## bare Mo(110), band of the Si-H stretch of SiH bonded to four Mo (one mode per cell) at the reacting site after the step SiH2* → SiH* + H* (earlier: SiH4 dissociates at its bond to H, then the fragment gives H to the face), 1.1 nm² cell
r2SCAN+rVV10 results
remark: not checked against measurements; the product may have lower forms
integrated IR absorption intensity per cell, polarised along the surface normal: 34 km/mol

## NbSi$_2$ (niobium disilicide) (P6$_2$22), free-standing 1.62 nm thick (10-10) film, 23 atomic planes thick, silicon outermost on each side, initially 0.66 Å from the silicon plane beneath, conduction along [1$\bar{2}$10] at 300 K, decomposed by atomic-sphere weights
r2SCAN results
ballistic conductance projected onto layer 19 from the top (Si), normalised to the total: 1.0 %
ballistic conductance projected onto layer 20 from the top (Si), normalised to the total: 0.8 %
ballistic conductance projected onto layer 21 from the top (Nb), normalised to the total: 12.8 %
ballistic conductance projected onto layer 22 from the top (Si), normalised to the total: 0.8 %
ballistic conductance projected onto layer 23 from the top (Si), normalised to the total: 3.4 %

## reaction Ru(Me-amd)2* → Ru(Me-amd)* + Me-amd* on Al/Ru-terminated RuAl(110), Me-amd: N,N'-dimethylacetamidinate
RPBE//rev-vdW-DF2 results
remark: this method puts whole depositions too far uphill
Δ$_r$E for separately adsorbed species: -0.47 eV

## silicon vacancy near the interface of SiO$_2$ with the (001) surface of relaxed Si$_{0.5}$Ge$_{0.5}$, 0.8 Å into the Si0.5Ge0.5 from interface 2, at a site bonded to 1 Ge + 2 O + 1 Si
r2SCAN results
remark: one site in one model; includes a wider rearrangement of the stack; the same calculation in HSE06 missed its lab check
effective U for charge state +1: 0.06 eV

## oxidative addition reaction RhCl(PF₃) + HBr → RhHBrCl(PF₃) in the gas phase
ωB97M-V//ωB97X-D3(BJ) results
remark: this method missed its lab check on transition metals' reaction enthalpies
molar reaction enthalpy Δ$_r$H at T = 298 K: -128.5 kJ/mol
Gibbs free energy of the products relative to the reactants at 100 °C and 1 bar: -72.6 kJ/mol
Gibbs free energy of the products relative to the reactants at 200 °C and 1 bar: -57.3 kJ/mol
Gibbs free energy of the products relative to the reactants at 300 °C and 1 bar: -42.1 kJ/mol
Gibbs free energy of the products relative to the reactants at 400 °C and 1 bar: -26.9 kJ/mol

## TaN (tantalum(III) nitride) (P$\bar{6}$m2), free-standing 1.3 nm thick (0001) film, thickness 9 atomic layers, two Ta-terminated surfaces, plus an ordered top-side H adlayer, areal density 6.7 at./nm², T = 300 K, I ∥ [1$\bar{1}$00]
r2SCAN results
remark: not checked against measurements; a slightly lower magnetic state may exist; for the clean film: magnetic here, unlike the bulk, perhaps spuriously; for the clean film: functionals differ widely on its moments; for the clean film: not relaxed again in its lowest spin state; for the clean film: another spin state competes
G$_{bal}$/G$_{bal}$,clean along the same crystal direction: 0.778

## HfO$_2$ (hafnium(IV) oxide) (Pca2$_1$), complex of substitutional Si on the Hf site and an O-site vacancy, charge 0, at a 3-fold site of O, C1 symmetry, atom: the defect's Si, with 3 O as neighbours
HSE06 at r2SCAN's lattice results
Einstein wavenumber ν̃_E in the stiffest direction with the remaining atoms held fixed: 456 cm-1

## ZrB$_2$ (zirconium boride) (P6/mmm), Cl interstitial defect, lowest-energy site, Cl coordinated by 2 B, relative to gas-phase Cl$_2$
r2SCAN results
remark: not checked against measurements
dissolution energy neglecting zero-point vibrations: 11.02 eV
heat of solution with zero-point correction: 11.10 eV

## HfF$_4$(100) carrying one additional HfF$_4$ formula unit, ligand transfer F* + SiHCl(CH3)2 → Cl* + SiHF(CH3)2, which hands Cl to the added Hf atom (originally bonded to 6 F), surface unit cell of 1.52 nm²
HSE06-D3(BJ)//r2SCAN+rVV10 results
remark: not checked against measurements
energy of the most stable bound state found, relative to the separated reactants: -1.15 eV
ΔE$_r$ from the lowest-energy bound state found to the separated products: 1.02 eV

## polar Pca2_1 Hf$_{0.5}$Zr$_{0.5}$O$_2$(001) slab between the Ti faces of two TiN(111) electrodes shorted together, 8 cation planes thick, ordered alloy, rock-salt TiN strained to fit the film, abrupt single-domain model, polarization counted from cubic fluorite, polarized from bottom to top, with one added H atom between cation planes 5 and 6 from the bottom, one per 79 Å², neutral cell, planes counted from the interface that the polarization points away from
r2SCAN+rVV10 results
remark: not checked against measurements; the film became distorted at an interface
defect-induced band-edge shift in cation plane 7 (referenced to E$_F$): 0.13 eV
defect-induced band-edge shift in cation plane 8 (referenced to E$_F$): 0.06 eV

## Al(CH$_3$) overlayer on Rh(100), 1.16 nm² surface supercell
r2SCAN+rVV10//rev-vdW-DF2 results
remark: not checked against measurements; lies above a mixture of thinner and denser layers in rev-vdW-DF2
average formation energy per adsorbate at a coverage of 3.4 nm⁻², relative to bulk Al and gas-phase CH$_4$ and H$_2$: -1.99 eV
average formation energy per adsorbate at a coverage of 5.2 nm⁻², relative to bulk Al and gas-phase CH$_4$ and H$_2$: -2.02 eV

## β-Si3N4(0001) with 6.0 NH2 and 6.0 NH per nm², etch step (*N)SiF3 + CHF3(g) → *N(CHF2) + SiF4(g) (CHF3 breaking the last Si-N back bond; once the site has reacted with 2 HF), 1.50 nm² cell
HSE06-D3(BJ)//r2SCAN+rVV10 with a ωB97M-V cluster correction results
remark: not checked against measurements; a better way to the gas may need less
desorption energy of the gas-phase product: 0.38 eV

## TiN(001)/a-ZrO$_2$/TiN(001) MIM structure with 5.2 added oxygen atoms per nm², added F atom (bonded to 1 Ti at 2.10 Å and 2 Zr at 2.24 to 2.29 Å; 1.9 Å into the amorphous ZrO2 from the electrode's outer plane) at F on O's site (1.9 Å into the amorphous ZrO2 from the electrode's outer plane) in a stack
r2SCAN results
remark: one small model of the interface
ground-state Bader charge of F: -0.80 e
core-hole-induced increase in on-site electron occupation for bands within about 1 eV of E$_F$: 0.00

## bare CoSi2(111), ending in a Si-Co-Si trilayer, surface Co atom (bonded to 7 Si, and to Cl of the adsorbate; 0.5 Å below the adsorbate-free surface's top heavy atom) beside reacted GaCl3 (split into Cl2Ga (on Co and Si) and Cl (on Co and Si)), coverage 0.91 per nm²
r2SCAN ΔSCF on r2SCAN+rVV10 geometries results
remark: its lab check passed, but had no case like this; other products may be lower
ΔE$_B$(Co 2p3/2) relative to the substrate line: -0.22 eV
Co 2p3/2 core-level shift excluding final-state screening, relative to the same line of the substrate: -0.06 eV
Co 2p3/2 final-state shift vs. the substrate line: -0.16 eV

## monoclinic zirconium(IV) oxide, complex of substitutional Ge on the Zr site and substitutional Sr on the Zr site, charge -1, spin 1/2, about C1 symmetry, nucleus: O with 3 Zr at 2.05 to 2.18 Å, 2.72 Å from the atom with the most spin
r2SCAN on HSE06 geometries results
remark: this charge is never the stable one
∫(ρ↑ − ρ↓) dV over the atom's Voronoi cell: 0.018 electrons

## polar Pca2₁ phase of Hf$_{0.5}$Zr$_{0.5}$O$_2$ with 12.5 cat.% Ce, ε$_{xx}$ = ε$_{yy}$ = -2% referred to the polar phase's (001) plane, this phase's own lowest-energy orientation, one SQS realization, Hf$_{14}$Zr$_{14}$Ce$_4$O$_{64}$
LDA results
remark: not checked against measurements
smallest pseudocubic lattice constant: 4.949 Å
b$_{pc}$ (a$_{pc}$ ≤ b$_{pc}$ ≤ c$_{pc}$): 5.125 Å
long-axis lattice parameter of the pseudocubic cell: 5.258 Å

## wurtzite ZnO (P63mc), Ag on Zn's site next to Mg on Zn's site, charge +1, spin 1, about C1 symmetry, nucleus: Zn with 4 O at 1.95 to 2.02 Å, 3.41 Å from the atom with the most spin
DD-PBE0 on HSE06 geometries results
⁶⁷Zn quadrupolar coupling constant C$_Q$: 12.7 MHz
∫(ρ↑ − ρ↓) dV over the atom's Voronoi cell: 0.005 electrons

## the reaction Ir(EtCp)(cod)* + O* → Ir(cyclo[C(CH2CH2)CHCHCHCH])(cod)* + OH* on Ir(100), cod: 1,5-cyclooctadiene
harmonic transition-state theory on rev-vdW-DF2 results
remark: this method missed its lab check on barriers; an adsorbate's ring lies on the surface, and has nearly left its metal; a lower path, on which other bonds change too, may exist
300 °C reverse rate constant per site at unit coverages, log10(k/s⁻¹): -22.6

## the gas-phase ligand exchange SiBr2(CH3)2 + Al(CH3)3 → SiBr(CH3)3 + Al(CH3)2Br
transition-state theory with Eckart tunneling on PBE0-D3(BJ)//ωB97X-D3(BJ) results
remark: not checked against measurements
decadic logarithm of the reaction rate constant in cm³ per molecule per second at 100 °C in the high-pressure limit: -27.4
decadic logarithm of the reaction rate constant in cm³ per molecule per second at 200 °C in the high-pressure limit: -24.9
decadic logarithm of the reaction rate constant in cm³ per molecule per second at 300 °C in the high-pressure limit: -23.3
decadic logarithm of the reaction rate constant in cm³ per molecule per second at 400 °C in the high-pressure limit: -22.1

## α-Ga$_2$O$_3$ (R-3c) doped with Ta on 6.25% of the Ga sites (2.6×10²¹ cm⁻³), neutral dopants in a periodic supercell, undoped r2SCAN lattice parameters, without SOC
LAK on r2SCAN geometries results
remark: not checked against measurements; dopant states pin the Fermi level, so the carrier count is an estimate
total spin moment per impurity: 1.76 Bohr magnetons
local magnetic moment of Ta: 1.24 Bohr magnetons
moment carried by the atoms neighbouring tantalum: 0.04 Bohr magnetons

## Cl-terminated Ge(110), neutral Te atom on Ge's site, surface cell area 1.36 nm²
RPBE//r2SCAN+rVV10 results
remark: r2SCAN+rVV10 missed its lab check; includes the strain of a crowded layer; the dopant has lost some of that site's bonds
energy change on moving the atom from the sixth layer to the second layer: -1.53 eV

## hydroxyl-terminated hexagonal La$_2$O$_3$(0001) with a surface OH density of 10.0 nm⁻², surface O atom (bonded to 2 La, and to Ti of the adsorbate; level with the adsorbate-free surface's top heavy atom; one of 2 alike) beside the adsorbed product of the step O-H* + O-Ti(NMe2)3* → (O)2Ti(NMe2)2* + HNMe2 (earlier: Ti(NMe2)4 binds at O-H and loses NMe2 as HNMe2), surface coverage 0.83 nm⁻²
PBEsol ΔSCF on r2SCAN+rVV10 geometries results
remark: its lab check passed, but had no case like this; one of several forms of this termination; the surface is metastable, as it has a lower form; the substrate's O line converged slowly; the product may have lower forms; a little less sure, as it converged slowly
ΔE$_B$(O 1s) relative to the substrate line: 0.93 eV

## initially clean buckled-dimer Si(100)-p(2×2) with 10.2 Cl atoms added per nm², one impact of a neutral 50 eV Ar atom, incident normally, aim point 0.1 Å from the uppermost atom, Cl, path passing Cl 1.0 Å above the top at 0.10 Å and Si at the top at 1.68 Å, slab at 0 K
r2SCAN molecular dynamics results
remark: one trajectory, not a mean
final KE of the retained atoms (t = 520 fs): 12.40 eV
net potential energy gained by the end of the 520 fs simulation: 23.34 eV
dissipated energy E$_{diss}$ from damping that mimics the surrounding solid (end of run, 520 fs): 12.60 eV

## a single Sn adatom on TiN(111), with a full layer of F in the places of the next N, unreacted with the surface
r2SCAN+rVV10 results
remark: this method missed its lab check; rests on an intact structure that is metastable against reacting with the surface; an idealized termination
single-atom adsorption strength relative to the gas-phase atom (higher = more strongly bound): 0.39 eV

## ligand-exchange intermediate for Ga(C$_2$H$_5$)$_2$F(g) + Zn(C$_2$H$_5$)$_2$(g) → Ga(C$_2$H$_5$)$_3$(g) + Zn(C$_2$H$_5$)F(g), singlet state, old and new bonds both present
ωB97X-D3(BJ) results
r(Zn–F) for the bond made in the reaction: 2.00 Å
Mayer bond order (MBO) of the Zn–F bond created during the reaction: 0.37

## gas-phase ligand exchange WH2Cp2 + Al(N(CH3)2)3 → WH(N(CH3)2)Cp2 + AlH(N(CH3)2)2
transition-state theory with Eckart tunneling on ωB97M-V//ωB97X-D3(BJ) results
remark: not checked against measurements
log10 of the per-collision reaction probability at 100 °C in the high-pressure limit: -22.5
log10 of the per-collision reaction probability at 200 °C in the high-pressure limit: -19.3
log10 of the per-collision reaction probability at 300 °C in the high-pressure limit: -17.2
log10 of the per-collision reaction probability at 400 °C in the high-pressure limit: -15.7

## Sr$_5$Ti$_4$O$_{13}$:Ca (Ruddlesden-Popper structure, 1 Ca in place of Sr per 2 f.u.), zero-stress geometry, space group P1, axes taken from the ideal Ruddlesden-Popper cell, a ≤ b
PBEsol results
remark: not checked against measurements
unit cell parameter a: 3.885 Å
unit-cell edge length b: 3.892 Å
unit-cell edge length c: 35.557 Å
volume per formula unit: 268.76 Å^3
mean interoctahedral B–X–B bond angle: 172.2 deg
maximum angular distortion of the unit cell from 90°: 0.2 deg

## self-trapped holes (a peroxide at charge +2) in amorphous In-Ga oxide (In:Ga = 1:5), on atoms within a few Å of an O site at the top of the valence band, originally bonded to Ga at 1.77 Å, Ga at 1.78 Å
r2SCAN results
remark: a learned potential made the glass; not checked against measurements, and a related check on crystals missed; a single hole may be bound too weakly; one site in one model
effective electron correlation energy (U): -0.14 eV

## Tl substituting for Au at the Σ7 (321)[-111] symmetric tilt grain boundary in fcc Au, one Tl atom per 0.32 nm² of boundary, pulled along its normal at 0 K with the lateral lattice held, 44-site bicrystal 5.1 Å across at its narrowest with boundaries 12 Å apart, strain counted from the clean bicrystal's length, tension positive
r2SCAN results
remark: not fully relaxed; a rearranged structure's, as it has already given way in part
normal stress at 21% strain: 4.4 GPa

## 4H-carborundum, substitutional Be on the C site, 4H polytype, charge -1, spin 1/2, on the quasi-cubic site of C, about Cs symmetry, nucleus: C with 4 Si at 1.88 to 1.92 Å, 3.08 Å from the atom with the most spin, mean of 2 alike
DD-PBE0 on HSE06 geometries results
isotropic HFCC for ¹³C: 25.2 MHz
b(¹³C) (where A∥ = a + 2b): 8.53 MHz
∫(ρ↑ − ρ↓) dV over the atom's Voronoi cell: 0.080 electrons

## single Pt atom adsorbed at an A-type, square-microfaceted step of Co(0001)
transition-state theory on r2SCAN+rVV10 with RPBE's prefactor results
remark: this method missed its lab check on barriers; only a scale, as the barrier is under 3 kT
terrace diffusion hop rate per path at 400 °C: 1.6e+11 s⁻¹

## HfZrO4 (Pc), Ta on Hf's site next to interstitial H, net spin 1 μB at charge -1 and 0 μB at charge -2, in a metastable form at charge -1
HSE06 + one-dimensional multiphonon theory results
remark: a lower electronic state was found; such values missed their lab check badly, and real capture can be far faster
σ$_n$(T = 300 K) for direct multiphonon capture of an electron at a defect of charge -1: 3.2e-16 cm²
σ$_n$(T = 150 K) for direct multiphonon capture of an electron at a defect of charge -1: 9.9e-17 cm²
σ$_n$(T = 450 K) for direct multiphonon capture of an electron at a defect of charge -1: 5e-16 cm²
C$_n$ (300 K, direct multiphonon capture, defect charge q = -1 before capture): 2.7e-09 cm³/s
activation energy of the electron capture cross-section near 300 K, charge state -1: 0.03 eV